Calculations on CaRhAs2 in Cmcm (start: r²SCAN) with G0W0@r2SCAN yield a lifetime of electrons at 2 eV by G0W0 of 7.74 fs, an inelastic mean free path of electrons at 2 eV by G0W0 of 4.7 nm, a lifetime of holes at 2 eV by G0W0 of 5.2 fs, an inelastic mean free path of holes at 2 eV by G0W0 of 1.4 nm and an inelastic mean free path of electrons at 5 eV by G0W0 of 1.0 nm.